r2SCAN predicts that S trapped at a vacancy of Cu in CuAl2 (I4/mcm) (S next to 5 Al and 1 Cu, one Al atom moved from its own site to a site of Cu) (remark: not checked against measurements) has a vacancy trapping energy of interstitial sulfur neglecting zero-point energy (positive when trapping is favorable) of 0.54 eV and a vacancy trapping energy of interstitial sulfur with zero-point correction (positive when trapping is favorable) of 0.56 eV.